Task: estimate the r2SCAN meta-GGA result for substitutional Ru (on Co sites) at the Σ9 (221)[1$\bar{1}$0] symmetric tilt grain boundary of cubic fluorite CoSi$_2$ (segregation site: most open Co, boundary area per solute atom = 1.27 nm²) (remark: not checked against measurements).
Answer: solute segregation energy, referenced to a substitutional site in bulk CoSi$_2$ (negative values favour segregation) -0.80 eV

Q: What does r2SCAN meta-GGA give for Cl substituting for Co at the coincidence interface of Si-terminated CoSi2(111) with Ru(0001) (substituting on the most open Co site, one solute atom per 0.86 nm², matched at 7:13 surface cells, rotated by 5.2°, Ru strained by 2% and 2%) (remark: not checked against measurements; an idealized interface, with no sites tried inside the Ru)?
A: The solute segregation energy, referenced to a substitutional site in bulk CoSi$_2$ (negative values favour segregation) is -0.85 eV.

Q: What does RPBE give for Ta on an interfacial Si site (coincidence interface, Si-terminated CoSi$_2$(111) / N-terminated WC-type TaN(0001)) (solute coverage 1 atom per 0.86 nm², 7:12 coincidence cell, 10.9° rotation, TaN strained -2.2% and -2.2%) (remark: not checked against measurements; an idealized interface, with no sites tried inside the TaN; a lower structure may exist; the clean interface may be only metastable)?
A: The ΔE$_{seg}$ for the lowest-energy segregation site, bulk CoSi$_2$ substitutional reference (negative = attractive) is -1.51 eV.